First-principles data

According to r2SCAN+U, orthorhombic ZnMnO₂ [Pna2₁] has a C11 of 173 GPa, a C12 of 115 GPa, a C13 of 105 GPa, a C22 of 180 GPa, a C23 of 111 GPa and a C33 of 188 GPa.

According to r2SCAN, TiMo2C2 [C2/c] has a C11 of 471 GPa, a C12 of 117 GPa, a C13 of 175 GPa, a C22 of 415 GPa, a C23 of 138 GPa and a C33 of 454 GPa.

At the r2SCAN level, monoclinic Er₃NiSi₃ [C2/m] shows a C46 of 6.8 GPa.

At the r2SCAN level, monoclinic SrCa₂MgF₈ [P2/m] shows a C46 of 4.1 GPa.

According to r2SCAN, Fe6Ge2B [P-62m] has a C11 of 286 GPa, a C12 of 132 GPa, a C13 of 136 GPa, a C33 of 256 GPa and a C44 of 110 GPa.

According to r2SCAN, trigonal Ti₃Fe₈Pt [P3m1] has a C11 of 282 GPa, a C12 of 98.4 GPa, a C13 of 87.1 GPa, a C33 of 277 GPa, a C44 of 60.9 GPa and a C14 of -3.4 GPa.

According to r2SCAN, monoclinic Sc₂Ga₃Si₂ [C2/m] has a C44 of 76.3 GPa, a C55 of 64.3 GPa, a C66 of 59.0 GPa, a C15 of 5.9 GPa, a C25 of 2.5 GPa and a C35 of 15.5 GPa.

At the r2SCAN level, monoclinic IrSiS [P2₁] shows a C46 of -22.9 GPa.

According to r2SCAN+U, Na2SrVO(PO4)2 [Pnma] has a C11 of 156 GPa, a C12 of 44.3 GPa, a C13 of 48.8 GPa, a C22 of 168 GPa, a C23 of 71.2 GPa and a C33 of 143 GPa.

According to r2SCAN, Ag2Ru2O7 [C2/m] has a C46 of 3.4 GPa.

At the r2SCAN+U level, cubic Sr₄NiSb₃O₁₂ [Im3̄m] shows a C11 of 273 GPa, a C12 of 85.3 GPa and a C44 of 79.7 GPa.

According to r2SCAN, Sr2As2O7 [C2/m] has a C11 of 145 GPa, a C12 of 44.6 GPa, a C13 of 54.9 GPa, a C22 of 103 GPa, a C23 of 67.5 GPa and a C33 of 94.1 GPa.

According to r2SCAN, RuSbAs [Pmn21] has a C44 of 133 GPa, a C55 of 64.3 GPa and a C66 of 118 GPa.

At the r2SCAN level, monoclinic La₂Mg₃Co₂Al [Cm] shows a C11 of 96.9 GPa, a C12 of 25.4 GPa, a C13 of 34.9 GPa, a C22 of 91.4 GPa, a C23 of 48.1 GPa and a C33 of 71.7 GPa.

According to r2SCAN+rVV10, monoclinic ThI₂Cl₂ [C2/m] (remark: elastically unstable) has a C11 of 26.6 GPa, a C12 of 7.5 GPa, a C13 of 8.2 GPa, a C22 of 66.6 GPa, a C23 of 2.2 GPa and a C33 of 21.0 GPa.

According to r2SCAN, HfRhPdAu [Pmmm] has a C11 of 299 GPa, a C12 of 167 GPa, a C13 of 159 GPa, a C22 of 301 GPa, a C23 of 153 GPa and a C33 of 293 GPa.